Task: estimate the r2SCAN+rVV10 result for GeAs2Te4 (R-3m).
Answer: energy of formation 0.00 eV/atom

Task: estimate the PET-OMat-S+D3(BJ) (machine-learned potential) result for tetragonal Be2SSe (P-4m2) (3 GPa) (remark: without LO-TO splitting).
Answer: top optical phonon 661 cm-1

Q: What does HSE12 give for SrAuCuGe2 (I-4m2)?
A: The density of states within about 0.2 eV of the Fermi level is 0.259 states/eV per atom.

Q: What does r²SCAN give for α-titanium (biaxially strained by +2.4% in the (10-10) plane, cell otherwise fixed)?
A: The lowest optical phonon at the zone centre (negative if imaginary) is 130.3 cm⁻¹.